G0W0 from r2SCAN (with r2SCAN's spin-orbit coupling added) predicts that Ca2Ba2Sb2O (I4/mmm, #139) has a smallest direct bandgap in single-shot GW (G₀W₀) with spin–orbit effects of 1.16 eV and a computed E_g,dir − E_g (G0W0+SOC) of 0.00 eV.